Simulation summary

Within PET-OMAD-S (machine-learned potential), AgAuCd₂Sb₂ (space group P4̄m2) is found to have an energy of mixing from AuCdSb and AgCdSb in the F-43m structure of 3.859 meV/atom. Within PET-OMAD-S (machine-learned potential), AgAu₃Cd₄Sb₄ (space group P4̄3m) (remark: doubtful: the cell and its end members may not have kept one structure) is found to have an energy of mixing from AuCdSb and AgCdSb in the F-43m structure of 2.783 meV/atom.